MS-B86bl gives Cu5ZrSc4 (P4/mmm, #123) a near-Fermi-level density of states (DOS, window half-width ≈ 0.4 eV) of 0.824 states/eV per atom. DFT-r2SCAN gives a neutral Zr-on-Zn antisite in GaZnZr4 (P4/mcc, #124) (24-atom supercell) (remark: doubtful: the average over energy may be far from the value at the Fermi level itself, and can even change the other way) a near-Fermi-level density of states (DOS, window half-width ≈ 0.4 eV) of 0.970 states/eV per atom. MVS predicts that YMnC2 (P63/mmc) has a near-Fermi-level density of states (DOS, window half-width ≈ 0.4 eV) of 0.319 states/eV per atom, a DOS spin polarization near E_F of 2.01 % and a maximum spin magnetic moment on a single atom of 3.283 Bohr magnetons. DFT (LDA) gives ZnSc4S2 (P21/m, #11) a near-Fermi-level density of states (DOS, window half-width ≈ 0.4 eV) of 0.705 states/eV per atom. BEEF-vdW gives Al4Ni2PtRu (P4/mmm, #123) a near-Fermi-level density of states (DOS, window half-width ≈ 0.4 eV) of 0.389 states/eV per atom. vdW-DF-C09 gives Pd3PtLa4 (Pmm2, #25) a near-Fermi-level density of states (DOS, window half-width ≈ 0.4 eV) of 0.776 states/eV per atom. OFR2 gives S substituting for N (site 3 of 3) in Nb2Mo3N5 (P-6m2) (1 in 20) a near-Fermi-level density of states (DOS, window half-width ≈ 0.4 eV) of 0.423 states/eV per atom. vdW-DF-cx gives substitutional Ir on the Ru site in pyrite-type RuO2 (substituted fraction x = 1/8) a near-Fermi-level density of states (DOS, window half-width ≈ 0.4 eV) of 0.492 states/eV per atom. DFT-r2SCAN predicts that a neutral Cu-site vacancy in SnCuCoSc (F-43m, #216) (32-atom supercell) (remark: doubtful: the cells may differ in a second way, such as a distortion that only some of them made, so their differences needn't come from the stated change) has a near-Fermi-level density of states (DOS, window half-width ≈ 0.4 eV) of 0.498 states/eV per atom. rev-vdW-DF2 predicts that substitutional Pb on the Si site in Re4YSi2 (P42/mnm, #136) (substituted fraction x = 1/8) has a near-Fermi-level density of states (DOS, window half-width ≈ 0.4 eV) of 0.475 states/eV per atom. DFT-r2SCAN predicts that Al4CoRh3 (P4/mmm, #123) has a near-Fermi-level density of states (DOS, window half-width ≈ 0.4 eV) of 0.253 states/eV per atom, a DOS spin polarization near E_F of 24.92 % and a maximum spin magnetic moment on a single atom of 0.708 Bohr magnetons. DFT-PBEsol gives a neutral Pd-on-Ga antisite in GaCu3Pd4 (I4/mmm, #139) (32-atom supercell) a near-Fermi-level density of states (DOS, window half-width ≈ 0.4 eV) of 0.408 states/eV per atom. DFT-HSE06 predicts that substitutional Cd on the In site (next to 12 Cu, 1 In and 3 Mg) in In3Cu8Mg (Cm, #8) (substituted fraction x = 1/9) has a near-Fermi-level density of states (DOS, window half-width ≈ 0.4 eV) of 0.307 states/eV per atom. DFT-r2SCAN gives Ga4Co3Fe (P4/mmm, #123) (remark: doubtful) a near-Fermi-level density of states (DOS, window half-width ≈ 0.4 eV) of 0.479 states/eV per atom, a DOS spin polarization near E_F of -15.31 % and a maximum spin magnetic moment on a single atom of 2.666 Bohr magnetons. DFT-PBEsol predicts that a neutral S-site vacancy (next to 6 Sc) in Sc3YC2S2 (P3m1, #156) (32-atom supercell) has a near-Fermi-level density of states (DOS, window half-width ≈ 0.4 eV) of 0.241 states/eV per atom. DFT-PBEsol predicts that substitutional Al on the Zn site in ZnCu6O8 (Fm-3m, #225) (substituted fraction x = 1/4) has a near-Fermi-level density of states (DOS, window half-width ≈ 0.4 eV) of 0.459 states/eV per atom. DFT-r2SCAN gives substitutional Mo on the Ru site in RuMnYC2 (I-4m2, #119) (substituted fraction x = 1/5) (remark: doubtful: it relaxed to a cell whose proportions differ from the given one's by over 8%) a near-Fermi-level density of states (DOS, window half-width ≈ 0.4 eV) of 0.357 states/eV per atom, a DOS spin polarization near E_F of -11.30 %, a net spin magnetic moment per cell of 11.84 Bohr magnetons and a maximum spin magnetic moment on a single atom of 2.559 Bohr magnetons. OFR2 predicts that SnGe2Si4C3 (Cm, #8) has a near-Fermi-level density of states (DOS, window half-width ≈ 0.4 eV) of 0.154 states/eV per atom. optB88-vdW predicts that a neutral Se-on-Sn antisite (site 4 of 4) in Sn4S6SeTe (P3m1, #156) (36-atom supercell) has a near-Fermi-level density of states (DOS, window half-width ≈ 0.4 eV) of 0.173 states/eV per atom. DFT-PBEsol predicts that a neutral La vacancy in LaPt2Ag3 (P6/mmm) (36-atom cell) has a near-Fermi-level density of states (DOS, window half-width ≈ 0.4 eV) of 0.342 states/eV per atom. rVV10 predicts that NbTi2Te6 (C2/m, #12) has a near-Fermi-level density of states (DOS, window half-width ≈ 0.4 eV) of 0.634 states/eV per atom, a VRH shear modulus G of 14.33 GPa, a Hill-averaged Young's modulus of 37.34 GPa, a highest zone-center phonon frequency of the computed cell of 247.7 cm^-1 and a ν_VRH of 0.303. r²SCAN+SOC predicts that substitutional Cs on the K site (12-fold site) in Tl13Na3K8 (R-3m, #166) (substituted fraction x = 1/8) has a near-Fermi-level density of states (DOS, window half-width ≈ 0.4 eV) of 0.334 states/eV per atom. HISS predicts that a neutral Y vacancy in Mg5LaY2 (I4/mmm) (40-atom cell) (remark: doubtful: the average over energy may be far from the value at the Fermi level itself, and can even change the other way) has a near-Fermi-level density of states (DOS, window half-width ≈ 0.4 eV) of 0.544 states/eV per atom. DFT-r2SCAN gives substitutional Cu on the Fe site in Co5Fe (P-62m, #189) (substituted fraction x = 1/6) a near-Fermi-level density of states (DOS, window half-width ≈ 0.4 eV) of 0.871 states/eV per atom, a DOS spin polarization near E_F of -68.17 %, a net spin magnetic moment per cell of 64.68 Bohr magnetons and a maximum spin magnetic moment on a single atom of 2.874 Bohr magnetons.